First-principles data

[r²SCAN] rhombohedral Ge4S6SeTe (space group R3m): volume per atom = 21.3 A^3/atom